Ca$_2$Zr$_2$S$_3$O$_3$ [Fmm2] / PBEsol / formation energy: -2.54 eV per atom
Mo$_2$HfPtSe$_8$ [P2/m], pressure: 2 GPa / r2SCAN+rVV10 / DOS near E$_F$ (about ±0.4 eV): 0.584 states/eV per atom